Crystal & System & Functional & Remark & Result \\
\hline
Si-N bond scission by aqueous H3PO4 in Si(NH2)2(OH)-NHSiH3 (a model cluster for Si3N4) & with 3 extra explicit water molecules and 1 M etchant, via an associative route & PBE0-D3(BJ)/SMD//B3LYP-D4 & this method missed its lab check; the change with temperature is unreliable; probably overstates the barrier, as another protonated group would leave first; ωB97M-V's Si-N barriers are far below those from measured etch rates & base-10 logarithm of the per-bond Eyring rate in s⁻¹ at 80 °C and an etchant concentration of 1 mol L⁻¹ 5.3; base-10 logarithm of the per-bond Eyring rate in s⁻¹ at 160 °C and an etchant concentration of 1 mol L⁻¹ 6.6 \\
hydroxylated α-Al2O3(0001) surface with 5.1 terminal and 5.1 bridging OH groups per nm² & band of the Al-O stretch of OH bonded to Al (mixed with the motion of the slab's own bonds; 7 modes per cell), lateral cell size 1.4 nm² & r2SCAN+rVV10 & not checked against measurements & integrated IR absorption intensity per cell, polarised along the surface normal 290 km/mol \\